Computed values

Task: estimate the DFT-r2SCAN result for orthorhombic MnK2Se2 (Ibam).
Answer: bulk modulus 24 GPa

Q: What does DFT-r2SCAN give for monoclinic GaNaP (C2/m)?
A: The shear modulus is 22 GPa and the Young's modulus is 56 GPa.